Calculated properties

| formula | case | theory | remark | result |
|---|---|---|---|---|
| anatase TiO2:Sc,Sb (2 Sc and 2 Sb at Ti sites, 8-formula-unit cell) | lowest arrangement found, stress-free, space group P2221, the ideal anatase cell's axes a ≤ b, single domain at 0 K and fixed strain | r2SCAN+rVV10 with PBEsol's Born charges and ε∞ | this method missed its lab check | minimum eigenvalue of the total (electronic + ionic) dielectric tensor 17.6; intermediate principal static relative permittivity 19.0; largest eigenvalue of the static dielectric tensor 20.4 |
| amorphous InGaZnO4 cooled from the melt at 270 K/ps | O atom (bonded to 3 In and 2 Zn; 2.92 Å from the defect) at an O vacancy holding one H (charge +1; as H on metal; the missing O was bonded to 2 In and 2 Zn; nearest metals Zn at 2.0 Å, Zn at 2.0 Å, In at 2.1 Å, Zn at 3.2 Å and Ga at 3.3 Å) | LAK on r2SCAN geometries | such values missed their lab check; a learned potential made the glass; includes a lasting rearrangement of the glass | ¹⁷O quadrupole coupling constant (C_Q) -1.18 MHz |